First-principles data

formula & symmetry & system & functional & remark & result \\
\hline
PbCdSe2 & C2/m, #12 & lattice fixed to that of PbHgSe2 & HSE06 & - & theoretical lowest direct bandgap 1.701 eV \\
Cd2SnHg3Te6 & Cm, #8 & at a pressure of 2 GPa & PET-OMAD-S (machine-learned potential) & - & atomic volume 26.5 Å³ per atom \\
In2Al2NAs3 & Amm2, #38 & strained +2.25% in shear between [100] and [001] & PET-OMat-S (machine-learned potential) & - & strain energy E_s 1.533 meV atom⁻¹; shear stress σ_s 0.900 GPa \\
Ti8Co6PdPt & P2/m, #10 & - & TM & doubtful: it includes the strain energy of another functional's geometry & formation energy from the elements -0.43 eV/atom \\
BeZnHg3Te5 & Pm, #6 & (001) plane strained biaxially by -1% & GW (G0W0 from r2SCAN) & - & theoretical lowest direct bandgap 0.738 eV \\
Ga3Al3Sb2PAs3 & Cm, #8 & [100] axis strained uniaxially by +1.5% & HSE06 & - & atomic volume 24.5 Å³ per atom \\
Nb2TiTa2C5 & R3m, #160 & at a pressure of 2 GPa & r2SCAN & - & lattice parameter a 3.142 Å; cell length c 38.39 Å; theoretical density 9.950 g/cm3; average nearest-neighbor distance ⟨d_NN⟩ 2.211 Å; minimum distance from C to its nearest neighbors 2.183 Å; maximum first-shell bond length around carbon 2.245 Å \\
C6H8O4 & P1, #1 & at a pressure of 1 GPa & TASK & doubtful & m_h* (harmonic average over directions) 4.486 m₀ \\